SrPdIn2Ga2 [Cmc21] / DFT-r2SCAN / density of states within about 0.4 eV of the Fermi level 0.366 states/eV per atom / shear modulus (Hill average) 26.44 GPa / Young's modulus (Hill average) 68.70 GPa / energy of mixing from SrPdIn4 and SrPdGa4 in the Cmcm structure 36.13 meV/atom / Poisson's ratio (Hill average) 0.299 / longitudinal speed of sound in a polycrystal 3.640 km/s
tetragonal BaLa$_4$ [I4/mmm], (101) surface, 7.3 Å thick / HSEsol / theoretical band gap 0.00 eV
rhombohedral InBP$_2$ [R3m] / rev-vdW-DF2 / density of states within about 0.4 eV of the Fermi level 0.093 states/eV per atom
tetragonal UIrSi$_3$ [I4mm], (100) surface, 4.1 Å thick / DFT-PBEsol / surface energy 1.62 J/m2
tetragonal Zr$_4$PtGa [P4/mcc] / PET-OMat-S (machine-learned potential) (remark: without LO-TO splitting) / top optical phonon 207 cm-1
rhombohedral CoTl$_2$GeO$_6$ [R3], lead incorporated on the thallium sublattice (site 2 of 2), 1/8 substitution / DFT-HSE06 / density of states within about 0.4 eV of the Fermi level 0.059 states/eV per atom / spin polarisation near the Fermi level -40.58 % / net spin moment of the cell 13 μB / largest spin moment on one atom 2.702 μB
Ag4SiSe4 [Cm], (010) surface, 4.4 Å film / HISS (remark: doubtful: it includes the strain energy of another functional's geometry) / surface energy 0.39 J/m2
monoclinic Fe$_3$Co$_2$Pt$_3$Ni$_4$ [Pm] / DFT (LDA) / density of states within about 0.4 eV of the Fermi level 0.932 states/eV per atom / spin polarisation near the Fermi level -42.44 % / largest spin moment on one atom 2.880 μB
tetragonal potassium magnesium chloride [P4/mbm], tellurium incorporated on the chlorine sublattice (4-fold site), 1/24 substitution / OFR2 / net spin moment of the cell 1 μB / largest spin moment on one atom 0.425 μB
rhombohedral potassium niobium oxide [R3m], lanthanum incorporated on the potassium sublattice, 1/7 substitution / DFT-HSE06 (remark: doubtful: it includes the strain energy of another functional's geometry) / substitution energy -2.99 eV
orthorhombic Ir$_8$AgPtCu$_2$ [Imm2] / PET-OMat-S (machine-learned potential) / volume 14.5 Å³/atom
Mo3Ni2N [P4132], O substituting for N, 1 in 4 / DFT-HSE06 (remark: doubtful: the average over energy may be far from the value at the Fermi level itself, and can even change the other way) / density of states within about 0.4 eV of the Fermi level 0.385 states/eV per atom
triclinic Co$_6$Ni$_5$ [P$\bar{1}$] / DFT-PBEsol / volume 10.4 Å³/atom
tetragonal Ti$_4$CoGe$_3$ [I4/mcm], (101) surface, 6.6 Å thick / DFT-PBEsol / work function 4.04 eV
trigonal GaB$_2$P$_2$Sb [P3m1], silicon incorporated on the phosphorus sublattice (next to 3 B and 1 Ga), 1/8 substitution / DFT-PBEsol / substitution energy 0.10 eV
ScGa2AlN4 [Pm] / DFT-PBEsol / mean electron mass 0.28 m_e
cubic Ag$_3$AsSe$_4$ [P$\bar{4}$3m], sulfur incorporated on the selenium sublattice, 1/16 substitution / HSEsol / density of states within about 0.4 eV of the Fermi level 0.222 states/eV per atom
Ba2Au [I41/amd], Zn substituting for Au, 1 in 8 / DFT-r2SCAN / lattice constant a 9.534 Å / lattice constant c 13.47 Å / mean distance from the doped site to its 6 nearest neighbours 3.344 Å / change in volume per atom 0.837 %
tetragonal BaCu$_2$O$_2$ [I4$_1$/amd], mercury incorporated on the copper sublattice, 1/12 substitution / r2SCAN+rVV10 / theoretical gap between filled and empty levels 0.321 eV
trigonal NaSrVF$_6$ [P312] / DFT-PBEsol / theoretical widest gap near the Fermi level 4.500 eV / theoretical gap between filled and empty levels 0.140 eV
Ba6PtAu2Zn [R3] / DFT-r2SCAN / density of states within about 0.4 eV of the Fermi level 0.772 states/eV per atom
orthorhombic nickel monosilicide [Pmmn] / DFT-r2SCAN / density of states within about 0.4 eV of the Fermi level 0.259 states/eV per atom / shear modulus (Hill average) 83.42 GPa / Young's modulus (Hill average) 217.6 GPa / Poisson's ratio (Hill average) 0.304 / longitudinal speed of sound in a polycrystal 6.825 km/s / transverse speed of sound in a polycrystal 3.619 km/s; vs measured: NiSi (Pnma): Young's modulus 132 GPa (average for polycrystalline thin film)
rhombohedral Cd$_7$Se$_6$Te [R3m], bismuth incorporated on the cadmium sublattice (site 5 of 7), 1/21 substitution / BEEF-vdW (remark: doubtful: it includes the strain energy of another functional's geometry) / substitution energy 1.71 eV
cubic ordered PtSe$_{0.25}$S$_{0.75}$ [Pm$\bar{3}$m] / GFN1-xTB (tight binding) / density of states within about 0.4 eV of the Fermi level 0.645 states/eV per atom / highest zone-centre vibration of the computed cell 251.9 cm⁻¹